First-principles data

With DFT (r2SCAN), we obtain for Al2Si2O7 (C2/c) a modulus of rigidity of 88 GPa and an E-modulus of 220 GPa.

Calculations on AlB₂Mg₂Rh₅ (P4/mbm, #127) with DFT (r2SCAN) yield a modulus of rigidity of 103 GPa and an E-modulus of 263 GPa.

Calculations on cubic sodium tungsten bronze (NaO₃W) with DFT (r2SCAN) yield a modulus of rigidity of 114 GPa and an E-modulus of 294 GPa.

With r2SCAN+rVV10, we obtain for BaS₃Sn (P2₁/c, #14) a modulus of rigidity of 12 GPa and an E-modulus of 31 GPa.

Calculations on Fe₃Ga₃Mn₂ (Pmmm, #47) with DFT (r2SCAN) yield a modulus of rigidity of 57 GPa and an E-modulus of 146 GPa.

With DFT (r2SCAN), we obtain for La3MgN (Pm-3m) a modulus of rigidity of 35 GPa and an E-modulus of 88 GPa.

With DFT (r2SCAN), we obtain for MnNi₂ (I4₁/amd, #141) a modulus of rigidity of 85 GPa and an E-modulus of 220 GPa.

With DFT (r2SCAN), we obtain for As₄Ca₅P₄ (C2/m, #12) a modulus of rigidity of 37 GPa and an E-modulus of 90 GPa.

With r2SCAN+rVV10, we obtain for Cu₃SiTe₄ (I4̄2m, #121) a modulus of rigidity of 22 GPa and an E-modulus of 59 GPa.

Calculations on GaPtSr (Pnma, #62) with DFT (r2SCAN) yield a modulus of rigidity of 16 GPa and an E-modulus of 45 GPa.

With r2SCAN+rVV10, we obtain for AsIn₃P₂ (Cc, #9) a modulus of rigidity of 32 GPa and an E-modulus of 83 GPa.

With DFT (r2SCAN), we obtain for Hf₃In₃Pd₂ (P6̄2m, #189) a modulus of rigidity of 50 GPa and an E-modulus of 132 GPa.

Calculations on Al₄Fe₃Mn₂ (I4/mmm, #139) with DFT (r2SCAN) yield a modulus of rigidity of 67 GPa and an E-modulus of 165 GPa.

With DFT (r2SCAN), we obtain for HoPd5Al2 (I4/mmm) a modulus of rigidity of 66 GPa and an E-modulus of 174 GPa.

Calculations on N₄Sc₃Ta (P6₃/mmc, #194) with DFT (r2SCAN) yield a modulus of rigidity of 190 GPa and an E-modulus of 455 GPa.

Calculations on Ni₃Te₂ (P2₁/m, #11) with r2SCAN+rVV10 yield a modulus of rigidity of 36 GPa and an E-modulus of 94 GPa.

With DFT (r2SCAN), we obtain for GeMnPd (P6̄2m, #189) a modulus of rigidity of 36 GPa and an E-modulus of 97 GPa.

With DFT (r2SCAN), we obtain for CaCu₄Pd (P6̄m2, #187) a modulus of rigidity of 45 GPa and an E-modulus of 120 GPa.

Calculations on TiMo (Cmmm) with DFT (r2SCAN) yield a modulus of rigidity of 42 GPa and an E-modulus of 117 GPa.

Calculations on As₂BeGe (I4̄2d, #122) with r2SCAN+rVV10 yield a modulus of rigidity of 59 GPa and an E-modulus of 141 GPa.

Calculations on NPbSc₃ (Pm3̄m, #221) with DFT (r2SCAN) yield a modulus of rigidity of 76 GPa and an E-modulus of 187 GPa.

Calculations on Sr2MgNi16 (R3m) with DFT (r2SCAN) yield a modulus of rigidity of 71 GPa and an E-modulus of 180 GPa.

With DFT (r2SCAN), we obtain for N₈Sc₅Zr₃ (R3̄m, #166) a modulus of rigidity of 175 GPa and an E-modulus of 420 GPa.

With DFT (r2SCAN), we obtain for OTi₂Zr (Cmmm, #65) a modulus of rigidity of 97 GPa and an E-modulus of 241 GPa.